Calculated properties

We ran r2SCAN on the B_Ga-S_N complex in hexagonal GaN (charge state +1) and found that its N Bader charge averaged over 3 atoms located 2.1 Å from the center of the defect is -1.77 e, its Ga Bader charge averaged over 3 atoms located 2.9 Å from the center of the defect is 1.55 e, its Bader atomic charge at a single Ga site (distance to defect centre: 3.0 Å) is 1.62 e, its Ga Bader charge averaged over 3 atoms located 3.2 Å from the center of the defect is 1.61 e, its Ga Bader charge averaged over 2 atoms located 3.6 Å from the center of the defect is 1.61 e and its Ga Bader charge averaged over 2 atoms located 3.8 Å from the center of the defect is 1.61 e. We ran HISS on N on As's site near the interface of Al2O3 on As-terminated In0.5Ga0.5As(001) (3.8 Å into the In0.5Ga0.5As from interface 1, the upper As-terminated (001) face of In0.5Ga0.5As against Al2O3) (remark: one site in one model; shallow levels aren't counted) and found that its thermodynamically stable charge state for all Fermi levels in the In0.5Ga0.5As gap is 0.00 e. We ran LAK + Landauer transport on Zn on the Al site at the Σ3 (111)[1-10] symmetric tilt grain boundary of CsCl-type RuAl (areal solute density 1.62 atoms/nm²) (remark: the same calculation in r2SCAN missed its lab check on pure metals' clean boundaries; may not be converged) and found that its impurity-induced excess boundary resistance (resistance × area) is -0.040 fΩ m², its AR is 1.48 fΩ m², its mean reflection coefficient for electrons is 67.3 % and its Landauer conductance per unit area is 0.4535 ×10¹⁵ S/m². When a Li_Zr center in ZrC (Fm-3m, no. 225) is calculated with r2SCAN, the net Bader charge of lithium is 0.88 e, the local magnetic moment on Li is 0 μ_B, the relaxation volume ΔV_rel is -0.7 Å^3 and the minimum Li-C distance is 2.45 Å.